When the amidinate species AlH(Me-amd) adsorbed on a (111)-oriented iridium surface (Me-amd: N,N'-dimethylacetamidinate) is calculated with RPBE//rev-vdW-DF2 (remark: the same calculation in rev-vdW-DF2 missed its lab check; a bond is so stretched that an adsorbate may be little more than its pieces), the formation energy (against Al(s), CH4(g), NH3(g) and H2(g)) is 2.24 eV.
When the band of the Mo-F stretch of F bonded to Mo (one mode per cell) at the reacting site after the step O-MoF5* + H2O → O-MoF4(OH)* + HF (earlier: MoF6 binds at O-H and loses F as HF) on hydroxyl-terminated α-Al₂O₃(0001) (15.3 μ-OH/nm²) (simulation cell of 1.4 nm²) is calculated with DFT (PBEsol) (remark: the product may have lower forms), the mean length of the stretching bonds is 1.851 Å.
When a metal with a share of the trapped electrons at an O vacancy holding one H (charge -1; with two electrons trapped on metals) in amorphous oxide with a metal composition of In:Ga:Zn = 10:1:1 is calculated with HSE06 ΔSCF on r2SCAN geometries (remark: not checked against measurements; a learned potential made the glass; most sites may ionize in a larger cell; some sites include a lasting rearrangement of the glass; most sites are probably less stable than at charge +1), the scatter (1σ) of the core-level In 3d binding-energy shift (over 11 sites where that is In) is 0.34 eV.
We ran HSE06 hybrid DFT on an Au(Ge) center in diamond-cubic germanium (space group Fd3̄m) (charge state -1) (remark: rough, as its electronic state depends on the k-points) and found that its distance from Au to Ge (the 4 nearest Ge) is 2.45 Å.
When O-vacancy defect in a sandwich of Pt(111), amorphous Al₂O₃ and Pt(111) (in the a-Al₂O₃ dielectric, 7.5 Å from the terminating plane of the electrode at interface 1, first shell of 3 Al, density per area 9.9×10¹³ cm⁻²) is calculated with r2SCAN meta-GGA (remark: one site in one model; includes another atom's leaving its site), the number of Bader electrons that the electrode gains from the defect is 1.14 and the shortest distance across the vacancy, Al-Al is 3.28 Å.
We ran r2SCAN-D4//ωB97X-D3(BJ) on the gas-phase dissociative electron attachment e⁻ + CH2NHMe → NHMe⁻ + CH2 (parent molecule: methylaminomethyl radical) (remark: not checked against measurements) and found that its thermochemical threshold energy at 0 K is 3.73 eV.
When the gas-phase dissociative ionization e⁻ + Ti(MeCp)Br3 → Ti(MeCp)Br2⁺ + Br + 2 e⁻ is calculated with r2SCAN-D4//ωB97X-D3(BJ) (remark: not checked against measurements), the thermochemical threshold energy at 0 K is 10.54 eV.
When the band of the Mo-F stretch of F bonded to Mo (2 modes per cell) at the reacting site after the step N-MoF5* + N2H4 → N-MoF4(NHNH2)* + HF (earlier: MoF6 binds at N-H and loses F as HF; one surface proton had also moved) on β-Si3N4(0001) with 6.0 NH2 and 6.0 NH per nm² (1.5 nm² cell) is calculated with r2SCAN+rVV10 (remark: such values missed their lab check in r2SCAN+rVV10; the product may have lower forms; less sure, as it couples to atoms that were held), the harmonic wavenumber (intensity-weighted mean) is 547 cm-1 and the harmonic wavenumber with D in place of H is 536 cm-1.
When an O atom (bonded to 3 Hf at 2.03 to 2.11 Å; 2.6 Å from the defect's centre; 5.2 Å into the amorphous HfO2 from the interface) at an O vacancy (charge 0; 4.2 Å into the amorphous HfO2 from the interface) in a stack of HfO₂ film on the Si(001) substrate is calculated with HSE06 hybrid DFT (remark: one small model of the interface), the intrinsic-atomic-orbital (IAO) charge of O (ground state) is -0.73 e.
When the reaction Ru(tmm)(CO)3 → C7H5O3Ru* + H* (by C-H scission; Ru(tmm)(CO)3 = tricarbonyl(trimethylenemethane)ruthenium) at a full inhibitor layer of butylphosphonic acid (bound by BuPO3H2 → PC4H10O3* + ½ H2; 5.4 per nm²), less one molecule per cell, on bare W(110) surface (supercell area of 1.48 nm²) is calculated with rev-vdW-DF2//r2SCAN+rVV10 (remark: not checked against measurements; an unconfirmed saddle; the reference layer relaxed to a lower form), the transition-state energy (relative to the separated reactants) is 1.82 eV, the activation barrier (from the adsorbed state) is 2.17 eV and the shift of the transition-state energy by the inhibitor (inhibited less uninhibited surface, each at its best site) is 6.82 eV.
We ran ωB97M-V//ωB97X-D3(BJ) on the gas-phase dissociation Zr(NH2)(NMe2)⁻ → Zr(NMe2)⁻ + NH2 (remark: not checked against measurements) and found that its dissociation energy at 0 K is 4.28 eV.
We ran HSE06 + Boltzmann transport with a constant mean free path on Lu₄Ni₁₃C₄ (space group Cmmm) (r2SCAN-relaxed structure, c < a < b) (remark: not checked against measurements) and found that its transverse orbital magnetoresistance Δρ/ρ (averaged over three axes, with field times mean free path at 100 T nm) is 4.1 %, its transverse orbital magnetoresistance Δρ/ρ (averaged over three axes, with field times mean free path at 1000 T nm) is 78 %, its longitudinal orbital magnetoresistance Δρ/ρ (averaged over three axes, with field times mean free path at 100 T nm) is 1.5 % and its longitudinal orbital magnetoresistance Δρ/ρ (averaged over three axes, with field times mean free path at 1000 T nm) is 21 %.
When the MoO(OH)Cl₂* + H* → MoOCl₂* + H₂O* step on the (111) surface of Mo is calculated with r2SCAN+rVV10//rev-vdW-DF2 (remark: this method puts whole depositions too far uphill), the reaction energy (each species adsorbed separately) is 1.15 eV.
We ran RPBE//rev-vdW-DF2 on BN* → B* + N* on the Si-terminated IrSi(011) surface (b < a < c setting) and found that its activation barrier from the adsorbed reactant is 2.70 eV.
We ran r2SCAN + T-matrix and Boltzmann transport on a Hf(C) center in cubic diamond (carbon) (neutral charge state) (remark: this method missed its lab check) and found that its lattice thermal conductivity at 300 K (1e17 defects/cm³) is 2280 W/(m K), its lattice thermal conductivity at 300 K (1e18 defects/cm³) is 2020 W/(m K), its lattice thermal conductivity at 300 K (1e19 defects/cm³) is 1220 W/(m K) and its lattice thermal conductivity at 300 K (1e20 defects/cm³) is 330 W/(m K).
When CH₂CNHC* → CH₂CNC* + H* on Co(0001) is calculated with rev-vdW-DF2, the N-H distance in the transition state (breaking bond) is 1.43 Å, the magnitude of the transition state's imaginary frequency (rigid slab) is 1364 cm-1, the net Bader charge on the adsorbate in the transition state is -0.99 e and the zero-point correction to the forward barrier is -0.20 eV.
When the reaction Co(CO)3(NO) → Co(CO)2(NO)* + CO on methylated amorphous SiO2 (a model of SiOCH), with 2.8 Si-CH3 and 1.4 OH per nm² (1.45 nm² cell, gas at 10 Pa) is calculated with transition-state theory on ωB97M-V//r2SCAN+rVV10 (remark: r2SCAN+rVV10 missed its lab check on sticking probabilities; its electronic state is in doubt; one patch of a glass that a learned potential made; the slab may have a lower form), the Arrhenius activation energy of the reaction from the adsorbed state (250 °C) is 1.28 eV, the log10 of the rate constant of the reaction from the adsorbed state in s⁻¹ (250 °C) is 1.1, the log10 of the reverse rate constant in s⁻¹ (250 °C) is 7.7 and the log10 of the reaction probability per collision (250 °C) is -11.7.
When YRu3B2 (space group P6/mmm) (r2SCAN structure) is calculated with DFT (PBEsol), the mean Fermi velocity is 4.52 ×10⁵ m/s.
We ran r2SCAN with HSE06 band edges on a Se(O) center in rutile tin dioxide (space group P4₂/mnm) (at the chemical-potential limit giving the lowest formation energy, Δμ(Se) = -0.37 eV, Δμ(O) = -2.54 eV (elemental references)) (remark: an unsure finite-size correction; not checked against measurements) and found that its formation energy with Fermi level at valence band top (charge +6) is -3.90 eV, its formation energy with Fermi level at valence band top (charge +5) is -3.06 eV, its formation energy with Fermi level at valence band top (charge +4) is -2.42 eV and its formation energy with Fermi level at valence band top (charge +3) is -0.63 eV.
When a regular Si-N bond near the interface of nitrided SiO2 on 4H-SiC(11-20) (0.8 Å into the 4H-SiC from interface 1, total charge 0, reaction: among the atoms of Si-N + H2O, a step that breaks Si-O and O-H and forms Si-O, Si-O and N-H) is calculated with r2SCAN+rVV10 (remark: one path at one site in one model; a more direct path may be much lower; not checked against measurements), the forward barrier is 1.87 eV and the reverse barrier is 1.28 eV.
When H loss from cyclic CH₂CH₂CH₂CH₂CH* to cyclic CH₂CH₂CH₂CHCH* and adsorbed H on Si-terminated NbSi₂(101̄2) is calculated with harmonic transition-state theory on optB88-vdW//rev-vdW-DF2 (remark: the same calculation in rev-vdW-DF2 missed its lab check on barriers), the log10 of the forward rate constant in s⁻¹ (200 °C) is 1.9, the log10 of the forward rate constant in s⁻¹ (300 °C) is 3.8, the log10 of the forward rate constant in s⁻¹ (400 °C) is 5.2 and the log10 of the backward rate constant in s⁻¹ (300 °C, per site at unit coverages) is 4.9.
We ran r2SCAN meta-GGA on a Ga atom (neighbours O at 1.80, 1.85, 1.90 and 1.92 Å; nearest metal Ga at 2.65 Å; 1.84 Å from the defect) at an O vacancy (charge +1; the missing O was bonded to 2 Ga and 1 Zn; nearest metals Ga at 1.8 Å, Zn at 2.1 Å, Ga at 2.2 Å, Zn at 2.8 Å and Ga at 3.2 Å) in amorphous oxide with a metal composition of In:Ga:Zn = 2:3:1 (remark: a learned potential made the glass; it may ionize in a larger cell; this form is never the stable one in HSE06) and found that its net s spin on the atom (in its PAW sphere) is 0.004 electrons, its net p spin on the atom (in its PAW sphere) is 0.003 electrons and its net d spin on the atom (in its PAW sphere) is 0.002 electrons.
When an O vacancy near the interface of amorphous Al2O3 on bixbyite In2O3(001) (2.4 Å into the bixbyite In2O3 from interface 1, at a site bonded to 4 In, Fermi level at the VBM of bixbyite In2O3, against O2 molecules) is calculated with r2SCAN meta-GGA (remark: one site in one model; not checked against measurements), the formation energy (charge +2) is 0.25 eV, the formation energy (charge +1) is 2.31 eV and the formation energy (charge 0) is 4.18 eV.
When a single H substituting for one O in amorphous In–Ga oxide of composition In:Ga = 1:5 (q = -1, d(H–Ga) = 1.55 Å, 2.04 Å, d_min(H···O) = 2.47 Å) is calculated with r2SCAN meta-GGA (remark: a learned potential made the glass; this method's wavenumbers just missed their lab check), the highest harmonic wavenumber of H is 1966 cm-1 and the Bader charge of H is -0.40 e.